dissociative electron ionisation of an isolated TiF(NH₃) molecule giving neutral Ti(NH₃), F⁺ and 2 outgoing electrons by r²SCAN-D4//ωB97X-D3(BJ) (remark: not checked against measurements; a ground state's spin is unsure) -> 0 K thermochemical threshold energy 24.14 eV
gas-phase dissociative ionization e⁻ + In(O)Me → InMe⁺ + O + 2 e⁻ by B2GP-PLYP-D3(BJ)//ωB97X-D3(BJ) (remark: not checked against measurements) -> 0 K thermochemical threshold energy 10.77 eV
reaction WO₂I(g) + e⁻ → WOI⁺(g) + O(g) + 2e⁻ by CCSD(T)//ωB97X-D3(BJ) (remark: not checked against measurements; some of this molecule's thresholds have a large triples correction) -> 0 K thermochemical threshold energy 15.28 eV
the gas-phase dissociative ionization e⁻ + RhCl2(NH2) → RhCl(NH2)⁺ + Cl + 2 e⁻ by B2GP-PLYP-D3(BJ)//ωB97X-D3(BJ) (remark: not checked against measurements; a ground state's spin is unsure) -> 0 K thermochemical threshold energy 11.85 eV
dissociative ionization of gaseous CH₃CF=CH₂ to CH₃CCH₂⁺ + F + 2e⁻ by electron impact, parent molecule: 2-fluoropropene by B2GP-PLYP-D3(BJ)//ωB97X-D3(BJ) (remark: this method's mean absolute error is over its lab check's limit) -> 0 K thermochemical threshold energy 12.73 eV
gas-phase ion-pair formation e⁻ + InH2Ph → InHPh⁺ + H⁻ + e⁻ by CCSD(T)//ωB97X-D3(BJ) (remark: not checked against measurements) -> 0 K thermochemical threshold energy 8.49 eV
gas-phase ion-pair formation e⁻ + MoO(OMe) → MoO⁻ + OCH3⁺ (rearranged) + e⁻ by ωB97M-V//ωB97X-D3(BJ) (remark: not checked against measurements; a ground state's spin is unsure) -> 0 K thermochemical threshold energy 10.45 eV
gas-phase ion-pair formation e⁻ + SiH3(dmp) → SiH2(dmp)⁺ + H⁻ + e⁻, dmp: 3-dimethylaminopropyl by CCSD(T)//ωB97X-D3(BJ) (remark: not checked against measurements) -> 0 K thermochemical threshold energy 7.25 eV